First-principles data

formula & space group & method & result \\
\hline
Y$_{2}$ScInN$_{4}$ & R$\bar{3}$m, no. 166 & DFT (PBEsol) & zero-frequency electronic refractive index (directional average) 3.143 \\
HfPdSi & F$\bar{4}$3m, no. 216 & DFT (PBEsol) & zero-frequency electronic refractive index (directional average) 4.185; optical birefringence (extraordinary minus ordinary) 0.000 \\
LiGaS$_{2}$ (lithium gallium sulfide) & I$\bar{4}$2d, no. 122 & DFT (PBEsol) & zero-frequency electronic refractive index (directional average) 2.240; optical birefringence (extraordinary minus ordinary) 0.070 \\
BInN$_{2}$ & I$\bar{4}$2d, no. 122 & DFT (PBEsol) & zero-frequency electronic refractive index (directional average) 2.657 \\
HfSnS4 & I-4 & DFT (PBEsol) & zero-frequency electronic refractive index (directional average) 2.412 \\
BeZnS$_{2}$ & P6$_{3}$mc, no. 186 & DFT (PBEsol) & zero-frequency electronic refractive index (directional average) 2.386; optical birefringence (extraordinary minus ordinary) 0.057 \\
BGa$_{2}$AlN$_{4}$ & P$\bar{4}$2m, no. 111 & DFT (PBEsol) & zero-frequency electronic refractive index (directional average) 2.345; optical birefringence (extraordinary minus ordinary) 0.030 \\
PbTa$_{2}$O$_{6}$ (lead metatantalate) & P$\bar{3}$1m, no. 162 & DFT (PBEsol) & zero-frequency electronic refractive index (directional average) 2.281; optical birefringence (extraordinary minus ordinary) -0.157 \\
ScYGaN3 & P3m1 & DFT (PBEsol) & zero-frequency electronic refractive index (directional average) 3.133 \\
ScGaAlN$_{3}$ & P3m1, no. 156 & DFT (PBEsol) & zero-frequency electronic refractive index (directional average) 2.831 \\
ScInN$_{2}$ & P3m1, no. 156 & DFT (PBEsol) & zero-frequency electronic refractive index (directional average) 2.635 \\
BPS$_{4}$ (boron thiophosphate) & I$\bar{4}$, no. 82 & DFT (PBEsol) & zero-frequency electronic refractive index (directional average) 2.572; optical birefringence (extraordinary minus ordinary) -0.018 \\